Calculated properties

Calculations on InSiTe (space group R-3m) with HSE06 hybrid DFT yield a calculated Eg (1L) of 1.53 eV. Calculations on InScSe₃ (space group Cmc2₁, No. 36) with HSE06 hybrid DFT yield a calculated Eg (1L) of 1.68 eV. With HSE06 hybrid DFT, we obtain for NbSnF₇ (space group P2₁/m, No. 11) a calculated Eg (1L) of 4.87 eV. With HSE06 hybrid DFT, we obtain for C₂HAgN₄O₂ (space group P2₁/c, No. 14) a calculated Eg (1L) of 3.15 eV. With HSE06 hybrid DFT, we obtain for RuAgF₇ (space group P2₁/c, No. 14) a calculated Eg (1L) of 2.67 eV. Calculations on IrBrF₂ (space group C2/m, No. 12) with HSE06 hybrid DFT yield a calculated Eg (1L) of 3.25 eV. With HSE06 hybrid DFT, we obtain for MnS₂ (space group P2₁/m, No. 11) a calculated Eg (1L) of 0.97 eV. With HSE06 hybrid DFT, we obtain for LaSbS₃ (space group P2₁/c, No. 14) a calculated Eg (1L) of 3.12 eV.